TaRu3 [Pm-3m] / DFT (PBEsol) / shear elastic modulus 146 GPa / E 378 GPa
HgZn11Ga4S16Cl4 [P-4] / r2SCAN+rVV10 / shear elastic modulus 22 GPa / E 56 GPa
K3AgHgSb2 [Pc] / DFT (r2SCAN) / shear elastic modulus 6 GPa / E 15 GPa
LiThBiTe [P-3m1] / r2SCAN+D4 / shear elastic modulus 14 GPa / E 36 GPa
TiV2W4Hg [P4/nmm] / DFT (r2SCAN) / shear elastic modulus 67 GPa / E 179 GPa
Zr3Sb4 [I-43d] / r2SCAN+rVV10 / shear elastic modulus 46 GPa / E 120 GPa
YGaC [Cmcm] / DFT (r2SCAN) / shear elastic modulus 42 GPa / E 113 GPa
Ba2Ti2Si3O12 [P213] / DFT (r2SCAN) / shear elastic modulus 55 GPa / E 141 GPa